{"formula": "an adatom of N on free-standing monolayer 1T-SnSe2", "xc": "HSE", "remark": "the same atoms are lower as another defect; such sites, shapes and spins missed their lab check", "N–Se bond length to the nearest neighbor (q = -1) [Å]": 1.72, "height of the N atom above the outermost atomic plane (q = -1) [Å]": 0.33, "Bader charge of the N atom in charge state -1 [e]": -1.16}